{"compound": "trigonal C₄GeSnTa₄", "space_group": "P3m1", "method": "WC", "remark": "doubtful: it includes the strain energy of another functional's geometry", "formation enthalpy [eV/atom]": 0.17}
{"compound": "CuAu-ordered GaInP₂", "space_group": "P-4m2", "method": "MACE-MPA-0 (machine-learned potential)", "formation enthalpy [eV/atom]": -0.31}